Calculated properties

Formula, Symmetry, System, Theory, Result, measured
orthorhombic V4CN3, Cmm2, in the Ta4CN3 lattice, rev-vdW-DF2, electronic DOS in a window of about ±0.2 eV centered on the Fermi energy 0.794 states/eV per atom, -
trigonal Ga4N3As, P3m1, (10-10) plane strained biaxially by +1.5%, HSE06, electronic DOS in a window of about ±0.2 eV centered on the Fermi energy 0.065 states/eV per atom, -
BaSrPtGe, R3m, -, SCAN, electronic DOS in a window of about ±0.2 eV centered on the Fermi energy 0.689 states/eV per atom; mean Fermi speed 3.106 10⁵ m/s, -
D022 Pt3V, I4/mmm, "+3% (100) biaxial strain, out-of-plane dimension fixed", BEEF-vdW, electronic DOS in a window of about ±0.2 eV centered on the Fermi energy 0.948 states/eV per atom; mean Fermi speed 3.155 10⁵ m/s; spin polarization P close to the Fermi level 41.62 %; largest local spin magnetic moment μ_spin 1.026 μB; strain energy 35.91 meV per atom; average of the two in-plane principal stresses (tension taken as positive) 11.93 GPa, "unstrained Pt3V (phase not stated): ordered moment 1 μB (for V, 1.7 K, atomically ordered)"
tetragonal ZrIn2Al intermetallic, I4/mmm, -, HSE06, electronic DOS in a window of about ±0.2 eV centered on the Fermi energy 0.270 states/eV per atom; mean Fermi speed 8.004 10⁵ m/s; G_VRH 67.18 GPa; Hill-averaged Young's modulus 162.5 GPa; elastic stiffness c11 165.5 GPa; elastic stiffness c12 82.25 GPa, -
orthorhombic TiCuZnCd intermetallic, Pmmm, -, HSE06, electronic DOS in a window of about ±0.2 eV centered on the Fermi energy 0.373 states/eV per atom, -
MgAg3, Pmmm, -, HSE06, electronic DOS in a window of about ±0.2 eV centered on the Fermi energy 0.244 states/eV per atom; mean Fermi speed 12.07 10⁵ m/s, -
hexagonal Ti2Se (titanium selenide), P6_3/mmc, -, WC, electronic DOS in a window of about ±0.2 eV centered on the Fermi energy 0.671 states/eV per atom, -
tetragonal LaAg3Si (lanthanum silver silicide), I4mm, -, PBEsol, electronic DOS in a window of about ±0.2 eV centered on the Fermi energy 0.627 states/eV per atom; G_VRH 20.92 GPa; Hill-averaged Young's modulus 58.36 GPa; isotropically averaged Drude plasma energy 4.383 eV; basal-plane Drude plasma energy ħω_p 3.998 eV; Drude plasma frequency for light polarized along c 5.065 eV, -
rhombohedral V2S3 (vanadium sulfide), R-3c, at 4 gigapascals, GAM, electronic DOS in a window of about ±0.2 eV centered on the Fermi energy 0.802 states/eV per atom, -
tetragonal Zr4PdLi intermetallic, P4/mmm, -, r²SCAN+SOC, electronic DOS in a window of about ±0.2 eV centered on the Fermi energy 0.516 states/eV per atom, -
PtB, P63/mmc, -, LDA, electronic DOS in a window of about ±0.2 eV centered on the Fermi energy 0.499 states/eV per atom; mean Fermi speed 5.308 10⁵ m/s, -
tetragonal TiTaNbRu3 intermetallic, P4mm, -, r²SCAN+rVV10, electronic DOS in a window of about ±0.2 eV centered on the Fermi energy 0.723 states/eV per atom, -
tetragonal LuMo5 intermetallic, P4/mmm, uniaxially strained by -1% along [100], WC, electronic DOS in a window of about ±0.2 eV centered on the Fermi energy 0.763 states/eV per atom, -
HfZrZn, P63/mmc, on the lattice of HfZrAl, BEEF-vdW, electronic DOS in a window of about ±0.2 eV centered on the Fermi energy 1.367 states/eV per atom, -
orthorhombic TaPt2 intermetallic, Cmcm, under +3% shear between [001] and [100], PBEsol, electronic DOS in a window of about ±0.2 eV centered on the Fermi energy 0.439 states/eV per atom; strain energy 4.747 meV per atom; shear stress τ 3.247 GPa, -